Calculated properties

| Formula | Symmetry | Functional | Remark | Result |
|---|---|---|---|---|
| PbAgY | P63/mmc, hexagonal | HSE12s+SOC | without LO-TO splitting | highest-frequency Γ mode without LO–TO splitting 177 cm^-1 |
| Be2Cd3STe4 | Cm, monoclinic | HSE06 hybrid DFT | - | calculated VBM–CBM gap 1.99 eV |
| Pd2Ni7 | P-31m, trigonal | DFT (PBEsol) | - | enthalpy of formation 0.06 eV per atom |
| ZrGe3 | Cmcm, orthorhombic | HSE06 hybrid DFT | - | frequency of the lowest Γ-point optical mode (negative values denote imaginary frequencies) 35.47 cm^-1 |